DFT results

CdZn2S3 (P3m1), -2.4% biaxial strain in the (0001) plane by DFT (PBE) => energy relative to the unstrained cell 10.35 meV/atom, mean in-plane stress, positive in tension -3.022 GPa
TiVCo2Si2 (Pmc21), +1.2% uniaxial strain along [001] by PET-OMat-S (machine-learned potential) => energy relative to the unstrained cell 1.058 meV/atom, uniaxial stress, positive in tension 2.346 GPa
Nb5TaTiN7 (I4mm), shear strain of +2.4% between the [001] and [100] directions by PET-OMat-S (machine-learned potential) => energy relative to the unstrained cell 1.340 meV/atom, shear stress 1.594 GPa
Al2NP (R3m), +2% biaxial (0001) strain at constant perpendicular cell length by PBE+D3(BJ) => energy relative to the unstrained cell 9.446 meV/atom, mean in-plane stress, positive in tension 4.953 GPa
InBi (P4/nmm), +1% biaxial strain in the (001) plane by PET-OMAD-S (machine-learned potential) => energy relative to the unstrained cell 0.952 meV/atom, mean in-plane stress, positive in tension 0.561 GPa
GeTaVS6, sheet, +6% uniaxial strain in its plane, at right angles to a shortest lattice vector, other dimensions held by DFT (LDA) => energy relative to the unstrained cell 26.09 meV/atom, uniaxial stress, positive in tension 3.973 N/m
Sn3TiSe8 (C2/m), +1% (100) biaxial strain by PBE+D3(BJ) => energy relative to the unstrained cell 1.433 meV/atom, mean in-plane stress, positive in tension 1.030 GPa
α-TeO2 (P41212), -3% (100) biaxial strain by PET-OMAD-S (machine-learned potential) => energy relative to the unstrained cell 7.488 meV/atom, mean in-plane stress, positive in tension -2.950 GPa
Ti2CN (Pmmn), uniaxial [010] strain of +0.8% by PET-OMat-S (machine-learned potential) => energy relative to the unstrained cell 0.917 meV/atom, uniaxial stress, positive in tension 3.603 GPa
1T-HfSe2, uniaxial [11-20] strain of +0.8% by DFT (LDA) => energy relative to the unstrained cell 0.487 meV/atom, uniaxial stress, positive in tension 0.935 GPa
Ti2SiGe3 (C222), +2% biaxial strain in the (001) plane by DFT (PBEsol) => energy relative to the unstrained cell 9.378 meV/atom, mean in-plane stress, positive in tension 4.833 GPa
WMoS4 (P-6m2), -1% biaxial strain in the (0001) plane by PBE+D3(BJ) => energy relative to the unstrained cell 3.441 meV/atom, mean in-plane stress, positive in tension -3.048 GPa
vacancy-ordered double perovskite PtRb2I6, -1.5% (001) biaxial strain by DFT (PBEsol) => energy relative to the unstrained cell 1.026 meV/atom, mean in-plane stress, positive in tension -0.297 GPa
ZnGaInO4 (R3m), +1.6% (0001) biaxial strain by DFT (PBE) => energy relative to the unstrained cell 4.335 meV/atom, mean in-plane stress, positive in tension 3.619 GPa
Zn2GeHfO6 (R3), +1.6% (0001) biaxial strain by DFT (PBEsol) => energy relative to the unstrained cell 6.020 meV/atom, mean in-plane stress, positive in tension 6.143 GPa
Ti2SrBaO6 (Pm), uniaxial [010] strain of +0.75% by PET-OMAD-S (machine-learned potential) (remark: doubtful: the cells may differ in a second way, such as a distortion that only some of them made, so their differences needn't come from the stated change) => energy relative to the unstrained cell 0.642 meV/atom, uniaxial stress, positive in tension 1.857 GPa